DFT results

formula & symmetry & functional & remark & electronic thermal conductivity by Wiedemann Franz at 300 K [W/(m K)] & bulk over shear modulus & longitudinal sound speed [km/s] & transverse sound speed [km/s] & mean sound speed [km/s] & Debye temperature [K] & minimum lattice thermal conductivity [W/(m K)] \\
\hline
tetragonal MgTaPt$_2$ & P4/mmm, No. 123 & r2SCAN & metallic, and in good metals electrons carry most of the heat & 76 & 1.84 & 4.44 & 2.49 & 2.77 & 329 & 0.83 \\